{"compound": "NaCu3S2", "space_group": "C2/m, no. 12", "method": "PBEsol", "remark": "without LO-TO splitting", "top optical phonon [cm⁻¹]": 327}
{"compound": "BeZnS2", "space_group": "R3m, no. 160", "method": "PBEsol", "hole mass (harmonic mean over directions) [m_e]": 0.466}
{"compound": "FeCo3", "space_group": "Pm-3m, no. 221", "method": "PBEsol", "remark": "doubtful", "mean Fermi velocity [10⁵ m/s]": 2.942}
{"compound": "Ti3Pd3Ga2B", "space_group": "Amm2, no. 38", "method": "PBE", "density of states within about 0.2 eV of the Fermi level [states/eV per atom]": 0.683}
{"compound": "TiHfSi", "space_group": "P63/mmc, no. 194", "method": "PET-MAD-S 1.6 (machine-learned potential)", "energy of formation [eV per atom]": -0.55}
{"compound": "BaZrGe2O7", "space_group": "Imma, no. 74", "method": "SevenNet-l3i5+D3(BJ) (machine-learned potential)", "energy of formation [eV per atom]": -2.30}
{"compound": "K2CdHgCl6", "space_group": "P4/mmm, no. 123", "method": "PBE", "volume [Å³ per atom]": 28.9}
{"compound": "SnGeTe2", "space_group": "Imma", "method": "PBE", "volume [Å³ per atom]": 29.9}